{"compound": "BaSrSnTiO6", "space_group": "F-43m", "method": "SevenNet-0+D3(BJ) (machine-learned potential)", "formation energy [eV/atom]": -2.8}
{"compound": "CrTaC₂", "space_group": "R3̄m, #166", "method": "MACE-MPA-0 (machine-learned potential)", "formation energy [eV/atom]": -0.3}
{"compound": "PtPdGeSi", "space_group": "P2₁/m, #11", "method": "DFT (PBE)", "formation energy [eV/atom]": -0.6}
{"compound": "ordered In₀.₂₅Ga₀.₇₅P₀.₇₅Sb₀.₁₂₅As₀.₁₂₅", "space_group": "P1, #1", "method": "revTPSS", "formation energy [eV/atom]": -0.3}